Calculated properties

Crystal; Space group; Case; Method; Defect's donor level, below the conduction-band bottom [eV]; Defect's deepest level, from the nearer band edge [eV]
2H-indium monoselenide; #194; Zn interstitial defect; r2SCAN+rVV10, against HSE06's band edges; 0.28; 0.50
SnTa2O6; C2/c; interstitial Li; r2SCAN, against HSE06's band edges; 0.25; 0.25